Computed values

HSE06 (relaxed in HSE06) predicts that self-trapped holes (a peroxide at charge +2) in amorphous InGaZnO4 (cooled at 270 K/ps) (on atoms within a few Å of an O site at the VBM, initial bond lengths O–Zn 1.94, 1.99, 2.00 Å and O–In 2.22 Å) (remark: a learned potential made the glass; not checked against measurements, and a related check on crystals missed; one site in one model; includes a lasting rearrangement of the glass) has a transition level below conduction band (+2/+1) of 1.04 eV, a transition level below conduction band (+1/0) of 1.59 eV, a transition level above valence band (+2/+1) of 1.60 eV and a transition level above valence band (+1/0) of 1.05 eV.

DD-RSH-CAM predicts that lead on the molybdenum site (PbMo) in 2H-MoS₂ (remark: spin-orbit coupling matters here, and is left out) has a transition level below conduction band (-1/-2) of 0.42 eV.

HISS gives interstitial O in amorphous In-Ga-Zn oxide (In:Ga:Zn = 2:1:1) (at a site where it rests at charge 0 as a peroxide ion, with O bonded to Ga at 2.05 Å, In at 2.49 Å, In at 2.60 Å, and O bonded to In at 2.15 Å, In at 2.21 Å) (remark: a learned potential made the glass; not checked against measurements, and a related check on crystals missed; a single hole may be bound too weakly; one site in one model; a lower form of another sort isn't counted) a transition level below conduction band (-1/-2) of 2.06 eV and a transition level above valence band (-1/-2) of 1.17 eV.

HISS predicts that interstitial H in a non-crystalline In-Ga-Sn mixed oxide (In:Ga:Sn = 4:1:1 by moles of metal) (S6 (155-atom structural model)) (remark: a learned potential made the glass; not checked against measurements) has a transition level below conduction band (+1/-1, between each charge's most stable site, counting only the hydride at -1) of -1.07 eV and a transition level below conduction band (+1/-1, between each charge's most stable site) of -0.43 eV.

HSE06 hybrid DFT gives interstitial O in a non-crystalline In-Ga-Zn mixed oxide (In:Ga:Zn = 10:1:1 by moles of metal) (at a site where it rests at charge 0 as a peroxide ion, with O bonded to Ga at 1.86 Å, In at 2.40 Å, and O bonded to Zn at 2.19 Å, In at 2.20 Å, In at 2.22 Å) (remark: a learned potential made the glass; not checked against measurements, and a related check on crystals missed; a single hole may be bound too weakly; one site in one model; a lower form exists) a transition level below conduction band (-1/-2) of 0.75 eV and a transition level above valence band (-1/-2) of 1.48 eV.

HSE06 hybrid DFT predicts that an O vacancy in amorphous In-Ga-Mg oxide (In:Ga:Mg = 1:1:1) (mean over 4 sites with 3 In + 1 Mg around the O site) (remark: a learned potential made the glass; not checked against measurements; the RPA puts such levels lower in energy; at some sites another trap is over 1 eV lower) has a transition level below conduction band (+2/0) of 0.34 eV, a transition level below conduction band (+2/0, after any downhill hop at each charge) of 0.36 eV and a transition level below conduction band (+2/0, with both charges kept at one site) of 0.42 eV.

HISS gives F occupying the oxygen site in amorphous 1:3:6 In-Ga-Zn oxide (O site with initial bond lengths O–Zn = 1.92 and 1.97 Å, O–Ga = 2.03 Å, O–In = 2.23 Å) (remark: a learned potential made the glass; not checked against measurements; one site in one model; one of its charges may have a lower form; the ion has left its site, so it's more like an interstitial near a neutral vacancy; a lower form of another sort isn't counted) a transition level below conduction band (+1/-1) of -0.13 eV.

HISS predicts that Cl occupying the oxygen site in amorphous 2:3:1 In-Ga-Zn oxide (O site with initial bond lengths O–Ga = 1.88 and 2.02 Å, O–Zn = 2.12 Å, O–In = 2.22 Å) (remark: a learned potential made the glass; not checked against measurements; one site in one model; one of its charges may have a lower form; includes a lasting rearrangement of the glass) has a transition level below conduction band (+1/-1) of -0.63 eV.

HSE06 hybrid DFT gives one N atom replacing one O atom in amorphous Ga-Zn oxide (Ga:Zn atomic ratio 1:2) (mean value over the sites) (remark: a learned potential made the glass; not checked against measurements, and a related check on crystals missed; the RPA puts such levels lower in energy) a transition level below conduction band (+1/-1) of 1.26 eV.

DD-PBE0 gives a-In-Mg-O (In:Mg = 5:1) containing an H_i defect (S1 (145-atom structural model)) (remark: a learned potential made the glass; not checked against measurements) a transition level below conduction band (+1/-1, between each charge's most stable site, counting only the hydride at -1) of -0.89 eV and a transition level below conduction band (+1/-1, between each charge's most stable site) of -0.66 eV.

HSE06 hybrid DFT predicts that interstitial H in a non-crystalline In-Al-Zn mixed oxide (In:Al:Zn = 3:1:2 by moles of metal) (S6 (154-atom structural model)) (remark: a learned potential made the glass; not checked against measurements; the RPA puts such levels lower in energy) has a transition level below conduction band (+1/-1, between each charge's most stable site, counting only the hydride at -1) of -0.83 eV and a transition level below conduction band (+1/-1, between each charge's most stable site) of -0.46 eV.

r2SCAN meta-GGA gives interstitial O in amorphous In-Ga-Zn oxide (In:Ga:Zn = 2:1:3) (at a site where it rests at charge 0 as a peroxide ion, with O bonded to Zn at 1.98 Å, Zn at 2.06 Å, Zn at 2.07 Å, and O bonded to Zn at 1.92 Å, In at 2.20 Å) (remark: a learned potential made the glass; not checked against measurements, and a related check on crystals missed; the RPA puts such levels lower in energy; one site in one model) a transition level below conduction band (0/-2) of 0.68 eV.

r2SCAN meta-GGA predicts that interstitial H in amorphous In-Sn oxide (In:Sn = 5:1) (155-atom sample no. 5) (remark: a learned potential made the glass; not checked against measurements; the RPA puts such levels lower in energy) has a transition level below conduction band (+1/-1, between each charge's most stable site, counting only the hydride at -1) of -1.76 eV and a transition level below conduction band (+1/-1, between each charge's most stable site) of -1.39 eV.

HSE06 (relaxed in HSE06) gives a-In-Ga-O (In:Ga = 3:1) containing an O_i defect (where the defect of charge 0 is a peroxide species, first O coordinated to Ga at 2.07 Å and In at 2.25 and 2.61 Å, second to In at 2.05 and 2.19 Å) (remark: a learned potential made the glass; not checked against measurements, and a related check on crystals missed; the RPA puts such levels lower in energy; one site in one model; includes a lasting rearrangement of the glass) a transition level below conduction band (0/-2) of 0.60 eV.

DD-PBE0 predicts that interstitial H in amorphous Sn-Zn oxide (Sn:Zn = 2:1) (mean over sites) (remark: a learned potential made the glass; not checked against measurements; some of its traps are shallow in r2SCAN, and may ionise in a larger cell) has a transition level below conduction band (+1/-1) of -0.37 eV and a transition level below conduction band (+1/-1, after any downhill hop at each charge) of -0.42 eV.

HSE06 hybrid DFT gives a zinc interstitial defect (Znᵢ) in B-Nb₂O₅ (remark: a lower state may be missing; the host's gap is unsure; this method missed its lab check) a transition level below conduction band (+2/+1) of 0.28 eV.